DFT results

Rb4HgP2 (R-3m, rhombohedral) / GGA-PBEsol (remark: doubtful) / mean electronic relative permittivity: 5.057 / mean lattice thermal conductivity at 300 K: 0.858 W/(m K) / lattice thermal conductivity across the c axis at 300 K: 0.874 W/(m K) / lattice thermal conductivity along the c axis at 300 K: 0.826 W/(m K) / mean lattice thermal conductivity at 300 K with a single isotope of each element: 0.860 W/(m K) / long-wavelength refractive index (mean over directions): 2.249
Mg6Se5S (P-62m, hexagonal) / r²SCAN+D4 / mean electron mass: 0.38 m_e